Simulation summary

the displacement of 2 H2O from [Ba(H2O)9]²⁺(aq) by C2H6O7P2²⁻(aq) to form [Ba(C2H6O7P2)(H2O)7](aq) (ligand, in any protonation state: 1-hydroxyethane-1,1-diphosphonate) was studied in LC-ωPBE-D3(BJ)/SMD//B3LYP-D4 with no outer waters (remark: the same calculation in ωB97M-V/SMD missed its lab check; the method's mean absolute error on like measurements is 10.4 log units), where its log10 of the binding constant at 25 °C equals 9.3.

Within r2SCAN+rVV10, the reaction Hf-O + H2S → Hf-SH + H-O of one molecule with one Hf-O bond in amorphous HfO2 (at one 2.48 Å bond picked as typical, with the attacked Hf bonded to 7 O, and the leaving O to 3 Hf at angles of 96° and 138° to the bond, in the product) (remark: a learned potential made the glass; other bonds change too; the molecule falls apart with no barrier; the attacked bond doesn't fully break) is found to have a Bader charge of the attacked Hf of 2.58 e, a Bader charge of the leaving O of -1.34 e, a Bader charge of the molecule's S of -0.63 e and a Bader charge of the transferred H of 0.60 e.

The C_Al-Ga_Al complex in α-Al2O3 in R-3c (charge 0, spin 1/2, about C1 symmetry, nucleus: O with 1 C at 1.39 Å and 3 Al at 1.96 to 2.17 Å, 1.39 Å from the atom with the most spin) was studied in r2SCAN on HSE06 geometries (remark: this charge is never the stable one; in a test radical the isotropic part was over 25% off the all-electron value), where its isotropic ¹⁷O hyperfine coupling a equals -21.3 MHz and its axial ¹⁷O hyperfine coupling b (A∥ = a + 2b) equals -13.7 MHz.

A Ga atom (bonded to 4 O; 3.01 Å from the defect) at an O vacancy with one H 3.9 Å away (charge -1; as H on metal; the missing O was bonded to 2 Ga and 2 Zn; the metals nearest to the vacant site are Ga at 1.4 Å, Ga at 1.7 Å, Ga at 2.1 Å, Ga at 3.0 Å and Ga at 3.6 Å) in amorphous GaZnO_x (Ga/Zn = 5/1) was studied in LAK on r2SCAN geometries (remark: such values missed their lab check; a learned potential made the glass; metals trap two of the electrons), where its quadrupole coupling C_Q of ⁷¹Ga equals -11.7 MHz.